DFT results

Formula, System, Functional, Remark, E_seg vs. substitutional solute in bulk Cu (E_seg < 0: segregation favored) [eV]
Fe at the Σ3 (112)[1-10] symmetric tilt grain boundary in fcc Cu, "substituting for Cu on the boundary plane, one solute atom per 0.63 nm²", r²SCAN, this method missed its lab check, 0.00